DFT results

formula  symmetry  theory  remark  ΔH_f [eV atom⁻¹]  measured
Ti-Pt-Cu-Ag compound Ti2Pt6Cu3Ag  Cm  DFT (PBEsol)  -  -0.52  -
CaRu2S5O  Cm  SOGGA  doubtful: it includes the strain energy of another functional's geometry  -0.75  -
CdSbO2Cl  P2_1/m  DFT-LDA  doubtful: it includes the strain energy of another functional's geometry  -1.47  -
strontium iridium germanide Sr2IrGe  Amm2  BLYP  doubtful: it includes the strain energy of another functional's geometry  -0.62  -
Sr4Ag4Te3SBr4  I4mm  r2SCAN meta-GGA  -  -1.42  -
Ca-Ag-Ga compound CaAg3Ga3  P2_1/m  vdW-DF-C09  doubtful: it includes the strain energy of another functional's geometry  -0.25  -
Ti2HfCN2  P-3m1  HSE06 hybrid DFT  -  -1.55  -
Ba2SiO4  P21/m  DFT (PBEsol)  -  -3.01  Ba2SiO4 (Pnma): formation enthalpy = -549.03 kcal/mol, or -3.4012 eV/atom (298 K)
BaSr5In2Ga2Sn4  C2  MACE-MPA-0 (machine-learned potential)  -  -0.57  -
ordered Cd0.25Hg0.75Te  Pmn2_1  DFT (PBEsol)  -  -0.19  -
yttrium cobalt aluminum germanide Y2CoAl4Ge2  I4/mmm  DFT (PBEsol)  -  -0.70  -
Na4Ta3NbSe6Te2  Cm  DFT (PBEsol)  -  -0.87  -
Ga3BNAs3  Cm  DFT (PBEsol)  -  -0.07  -
hafnium nickel germanide HfNiGe  Pnma  DFT (PBEsol)  -  -0.81  -
Zr3SiO  Cmcm  r2SCAN meta-GGA  -  -1.65  -
W-Cr compound WCr2  P6_3/mmc  HSE06 hybrid DFT  doubtful: it includes the strain energy of another functional's geometry  0.86  -
vanadium gold sulfide V2AuS4  Imm2  PET-OMAD-S (machine-learned potential)  -  -0.87  -
TiSn2S2Te3Se  Cm  PET-OMat-S (machine-learned potential)  doubtful: it includes the strain energy of another functional's geometry  -0.41  -
Cs2GeI4  I4/mmm  DFT (PBEsol)  -  -1.24  -
KNaMoO2F4  P4/nmm  BEEF-vdW  doubtful: it includes the strain energy of another functional's geometry  -2.50  -
Ti4V2C3N3  P3m1  r2SCAN+rVV10  -  -1.38  -
Mg2Pd10AlGa3  Amm2  DFT (PBEsol)  -  -0.67  -
pyrochlore Sc2Ge2O7  -  LAK  doubtful: it includes the strain energy of another functional's geometry  -2.86  -
calcium platinum arsenide CaPtAs  P-6m2  HSE06 hybrid DFT  doubtful: it includes the strain energy of another functional's geometry  -1.13  -